First-principles data

With r2SCAN, we obtain for V2NbGa2 [No. 127] (-2.4% [110] uniaxial strain) a density of states within about 0.2 eV of the Fermi level of 0.469 states/eV per atom, an energy relative to the unstrained cell of 6.911 meV/atom and a uniaxial stress, positive in tension of -6.201 GPa.
Calculations on BiAlCl6 [R-3] with HSE06 yield a bulk modulus of 25 GPa.
With HSE06, we obtain for magnesium tetraboride (MgB4) [No. 62] ((001) biaxial strain, ε = +2.4%) a longest distance from Mg to its first shell of neighbours of 2.464 Å and a strain normal to the (001) plane of -1.681 %.
Calculations on Pd6PbSb [No. 8] with r2SCAN yield a density of 12.09 g/cm³, a mean distance to the nearest neighbour of 2.823 Å, a lattice constant a of 11.47 Å, a lattice constant b of 8.093 Å, a lattice constant c of 9.061 Å and a β of the conventional cell of 108.5 °.
With r2SCAN, we obtain for Ca4PbO5 [No. 79] a theoretical band gap of 2.92 eV.
Calculations on MgSbTe2Cl [No. 12] with PBEsol yield a transverse speed of sound in a polycrystal of 1.756 km/s and an elastic Debye temperature of 187.5 K.
Calculations on ordered K0.5Li0.5NbS3 [No. 146] ((10-10) biaxial strain, ε = +3%) with MN15 yield a theoretical smallest direct gap of 3.608 eV.
With DD-RSH-CAM, we obtain for C6H12S2 [No. 2] a theoretical smallest direct gap of 5.481 eV.